Simulation summary

## Sb-substituted polar orthorhombic Hf0.5Zr0.5O2 with Sb on 6.25% of cation sites and 1.56% of the O sites vacant to compensate it, stress-free, one Hf15Zr15Sb2O63 SQS, most favourable unconstrained ferroelectric reversal path identified in a cell of 32 f.u.
DFT-LDA results
remark: not checked against measurements
polarization switching barrier: 44.2 meV per formula unit

## Y-substituted polar orthorhombic Hf0.5Zr0.5O2 with Y on 6.25% of cation sites and 1.56% of the O sites vacant to compensate it, (001) film, -1% biaxial strain, Hf15Zr15Y2O63 SQS cell, homogeneous polarization switching via the tetragonal phase
HSE06 on r2SCAN+rVV10 geometries results
remark: not checked against measurements
polarization switching barrier: 42.9 meV per formula unit

## polar orthorhombic (Pca21) ZrO2 with Ba on 3.12% of the cation sites and compensating vacancies on 1.56% of the O sites, (111) film at -3% biaxial strain, one quasi-random Zr31BaO63 cell, lowest unconstrained path found for polarization reversal in 32 formula units
r2SCAN meta-GGA results
remark: not checked against measurements
polarization switching barrier: 18.7 meV per formula unit

## o-HfO2 (Pca2₁, polar), stress-free, uniform polarization reversal with oxygen crossing the cation planes, through Pbcm
DFT (PBEsol) results
remark: not checked against measurements
polarization switching barrier: 170.5 meV per formula unit
spontaneous polarisation along c, taken as half the switched charge: 67.7 μC cm⁻²

## wz-GaN with a cation-site B concentration of 8.33%, uniform switching path through layered-hexagonal, (0001) film, ε_biax = +1%, one quasirandom Ga44B4N48 cell
HSE06 on r2SCAN+rVV10 geometries results
remark: not checked against measurements
polarization switching barrier: 444.8 meV per formula unit

## wz-Al0.75Sc0.25N with a cation-site B concentration of 8.33%, (0001) film, -2% biaxial strain, one Al32Sc12B4N48 SQS, lowest-barrier unconstrained switching path found, 48 f.u.
DFT-LDA results
remark: not checked against measurements
polarization switching barrier: 48.4 meV per formula unit

## Mg-substituted polar orthorhombic HfO2 with Mg on 3.12% of cation sites and 1.56% of the O sites vacant to compensate it, zero external stress, single Hf31MgO63 SQS cell, concerted ferroelectric switching by O migration across the cation layers via Pbcm
r2SCAN+rVV10 results
remark: not checked against measurements
polarization switching barrier: 160.2 meV per formula unit
end-point energy difference of the switching path (final minus initial) at fixed dopant arrangement: 0.0 meV per formula unit
spontaneous polarisation along c, taken as half the switched charge: 66.7 μC cm⁻²

## Al-substituted polar orthorhombic ZrO2 with Al on 6.25% of cation sites and 1.56% of the O sites vacant to compensate it, (001) film, -1% biaxial strain, Zr30Al2O63 SQS cell, homogeneous polarization switching via Pbcm with O crossing the cation planes
HSE06 on r2SCAN+rVV10 geometries results
remark: not checked against measurements
polarization switching barrier: 151.7 meV per formula unit

## wz-ZnO with a cation-site Mg concentration of 16.7%, uniform switching path through layered-hexagonal, (0001) film, ε_biax = -2%, one quasirandom Zn40Mg8O48 cell
DFT-LDA results
remark: not checked against measurements
polarization switching barrier: 346.2 meV per formula unit
end-point energy difference of the switching path (final minus initial) at fixed dopant arrangement: -0.1 meV per formula unit

## polar orthorhombic (Pca21) Hf0.5Zr0.5O2 with La on 6.25% of the cation sites and compensating vacancies on 1.56% of the O sites, stress-free, one quasi-random Hf15Zr15La2O63 cell, uniform polarization reversal through the tetragonal structure
DFT (PBEsol) results
remark: not checked against measurements; the tetragonal structure is distorted
polarization switching barrier: 52.1 meV per formula unit
end-point energy difference of the switching path (final minus initial) at fixed dopant arrangement: 39.0 meV per formula unit
spontaneous polarisation along c, taken as half the switched charge: 47.7 μC cm⁻²

## wz-Ga0.75Sc0.25N with a cation-site La concentration of 8.33%, no applied stress, one quasirandom Ga32Sc12La4N48 supercell, single-domain homogeneous reversal by way of the h-BN-type structure
r2SCAN meta-GGA results
remark: not checked against measurements
polarization switching barrier: 264.6 meV per formula unit
end-point energy difference of the switching path (final minus initial) at fixed dopant arrangement: 11.9 meV per formula unit
spontaneous polarisation along c, taken as half the switched charge: 113.0 μC cm⁻²

## polar orthorhombic (space group No. 29) Hf0.5Zr0.5O2 co-substituted with Y (6.25% of cation sites) and Ga (6.25% of cation sites) plus compensating O-site vacancies (3.12% of O sites), zero external stress, single Hf14Zr14Y2Ga2O62 SQS cell, concerted ferroelectric switching by O migration across the cation layers via Pbcm
r2SCAN+rVV10 results
remark: not checked against measurements
polarization switching barrier: 145.3 meV per formula unit
end-point energy difference of the switching path (final minus initial) at fixed dopant arrangement: 48.9 meV per formula unit
spontaneous polarisation along c, taken as half the switched charge: 71.2 μC cm⁻²

## Sc-substituted polar orthorhombic ZrO2 with Sc on 6.25% of cation sites and 1.56% of the O sites vacant to compensate it, (001) film, -2% biaxial strain, one Zr30Sc2O63 SQS, lowest-barrier unconstrained switching path found, 32 f.u.
r2SCAN meta-GGA results
remark: not checked against measurements; the path passes a structure below both polar states
polarization switching barrier: 25.8 meV per formula unit

## HfO2:Sn (Pca2₁, Sn on 12.5% of cation sites), stress-free, one Hf28Sn4O64 SQS, homogeneous ferroelectric reversal along the tetragonal-mediated path
HSE06 on r2SCAN+rVV10 geometries results
remark: not checked against measurements; the tetragonal structure is no minimum here, so the path may pass by others
polarization switching barrier: 69.1 meV per formula unit

## polar orthorhombic (space group No. 29) ZrO2 co-substituted with Y (6.25% of cation sites) and Ce (3.12% of cation sites) plus compensating O-site vacancies (1.56% of O sites), stress-free, one Zr29Y2CeO63 SQS, most favourable unconstrained ferroelectric reversal path identified in a cell of 32 f.u.
DFT (PBEsol) results
remark: not checked against measurements
polarization switching barrier: 26.7 meV per formula unit

## wurtzite GaN with 4.17% Mg and 4.17% Si on the cation sublattice, no applied stress, one quasirandom Ga44Mg2Si2N48 supercell, single-domain homogeneous reversal by way of the h-BN-type structure
r2SCAN+rVV10 results
remark: not checked against measurements
polarization switching barrier: 475.2 meV per formula unit
end-point energy difference of the switching path (final minus initial) at fixed dopant arrangement: 0.4 meV per formula unit
spontaneous polarisation along c, taken as half the switched charge: 134.5 μC cm⁻²

## Cr-substituted polar orthorhombic ZrO2 with Cr on 12.5% of cation sites and 3.12% of the O sites vacant to compensate it, stress-free, one SQS (Zr28Cr4O62), homogeneous switching, polar layers become spacers and spacers become polar
DFT (PBEsol) results
remark: not checked against measurements
polarization switching barrier: 68.5 meV per formula unit
end-point energy difference of the switching path (final minus initial) at fixed dopant arrangement: 36.9 meV per formula unit
spontaneous polarisation along c, taken as half the switched charge: 43.2 μC cm⁻²

## wurtzite GaN with Gd on 8.33% of the cation sites, (0001) film at -1% biaxial strain, one quasi-random Ga44Gd4N48 cell, uniform polarization reversal through the layered hexagonal structure
DFT (PBEsol) results
remark: not checked against measurements
polarization switching barrier: 528.5 meV per formula unit
end-point energy difference of the switching path (final minus initial) at fixed dopant arrangement: 0.4 meV per formula unit

## wurtzite GaN with 4.17% Mg and 4.17% Zr on the cation sublattice, stress-free, one Ga44Mg2Zr2N48 SQS, most favourable unconstrained ferroelectric reversal path identified in a cell of 48 f.u.
r2SCAN meta-GGA results
remark: not checked against measurements
polarization switching barrier: 107.9 meV per formula unit

## wurtzite Al0.67Sc0.33N with Y on 12.5% of the cation sites, stress-free, one quasi-random Al26Sc16Y6N48 cell, uniform polarization reversal through the layered hexagonal structure
r2SCAN+rVV10 results
remark: not checked against measurements
polarization switching barrier: 93.0 meV per formula unit
end-point energy difference of the switching path (final minus initial) at fixed dopant arrangement: 8.6 meV per formula unit

## wurtzite Zn0.67Mg0.33O with Ti on 2.08% of the cation sites and compensating vacancies on 2.08% of the cation sites, stress-free, one quasi-random Zn30Mg16TiO48 cell, uniform polarization reversal through the layered hexagonal structure
r2SCAN meta-GGA results
remark: not checked against measurements
polarization switching barrier: 38.8 meV per formula unit
end-point energy difference of the switching path (final minus initial) at fixed dopant arrangement: 5.4 meV per formula unit
spontaneous polarisation along c, taken as half the switched charge: 79.5 μC cm⁻²

## o-Hf0.5Zr0.5O2 (Pca2₁, polar), (001) film, +1% biaxial strain, Hf16Zr16O64 SQS cell, homogeneous polarization switching via the tetragonal phase
DFT (PBEsol) results
remark: not checked against measurements
polarization switching barrier: 61.6 meV per formula unit
spontaneous polarisation along c, taken as half the switched charge: 51.0 μC cm⁻²

## polar orthorhombic (space group No. 29) ZrO2 co-substituted with Al (3.12% of cation sites) and Y (3.12% of cation sites) plus compensating O-site vacancies (1.56% of O sites), zero external stress, single Zr30AlYO63 SQS cell, concerted ferroelectric switching by O migration across the cation layers via Pbcm
r2SCAN meta-GGA results
remark: not checked against measurements
polarization switching barrier: 130.5 meV per formula unit
end-point energy difference of the switching path (final minus initial) at fixed dopant arrangement: -0.1 meV per formula unit
spontaneous polarisation along c, taken as half the switched charge: 71.5 μC cm⁻²

## wz-AlN with a cation-site Gd concentration of 41.7%, stress-free, one Al28Gd20N48 SQS, most favourable unconstrained ferroelectric reversal path identified in a cell of 48 f.u.
HSE06 on r2SCAN+rVV10 geometries results
remark: not checked against measurements
polarization switching barrier: 22.6 meV per formula unit